First-principles data

At the r2SCAN+rVV10 level, the (100) surface plane of BaLaCuS₃ [Pnma] shows an E_surf of 0.74 J m⁻².
At the r2SCAN level, the (010) surface plane of Fe₂Co₅Be [Pbam] shows an E_surf of 2.28 J m⁻².